DFT results

SevenNet-0 (machine-learned potential) run on Ga2Te5 (I4/m, tetragonal), Ti_Te (4-fold site), 1 in every 40 substituted finished: substitutional energy = -0.06 eV
MS-PBEl run on tetragonal WO3 (P4/ncc, tetragonal), Bi_W, 1 in every 8 substituted (remark: doubtful: it includes the strain energy of another functional's geometry) finished: substitutional energy = 8.10 eV